First-principles data

Si-for-Ru substitution in amorphous Ru50Ti50, mean over sites; r²SCAN (remark: this method missed its lab check; a learned potential made the glass; sites were chosen for an easy hop of the host's atom); activation energy of the vacancy hop relative to Ru's own (barrier difference less binding) -0.03 eV
Ti on Ru's site in amorphous Ru50Zr50, mean over sites; RPBE on r²SCAN geometries (remark: the same calculation in r2SCAN missed its lab check; a learned potential made the glass; some hops differ from the host atom's; sites were chosen for an easy hop of the host's atom); activation energy of the vacancy hop relative to Ru's own (barrier difference less binding) 0.78 eV
Re-for-Ru substitution in amorphous Ru70Ta30, mean over sites; PBEsol on r²SCAN geometries (remark: the same calculation in r2SCAN missed its lab check; a learned potential made the glass; sites were chosen for an easy hop of the host's atom); activation energy of the vacancy hop relative to Ru's own (barrier difference less binding) 0.02 eV